{"compound": "Ga2N4W", "space_group": "Fd-3m", "method": "DFT (r2SCAN)", "mean atomic volume [A^3/atom]": 10.8}
{"compound": "GeMnO4", "space_group": "P4_2/m", "method": "DFT (r2SCAN)", "mean atomic volume [A^3/atom]": 11.3}